Calculated properties

Formula	Case	Theory	Remark	Computed average majority-spin Mo d-level energy in the gap above the valence-band edge [eV]	Computed lower edge of the majority-spin in-gap Mo d band relative to the VBM [eV]	Computed top of the majority-spin Mo d level in the gap above the valence band edge [eV]	Filling of the majority-spin Mo d level in the gap [%]	Molybdenum share of the majority-spin Mo d band in the band gap [%]
MgZnO2 (Pmc2₁) with 12.5% Mo substitution for Mg (2.6×10²¹ cm⁻³)	ordered alloy, periodic array of neutral dopants, at the undoped r2SCAN lattice, site symmetry 1, no spin-orbit coupling	r²SCAN	not checked against measurements; the host is distorted throughout the cell; another form is close in energy, and other methods may prefer it	2.03	1.69	2.40	100	63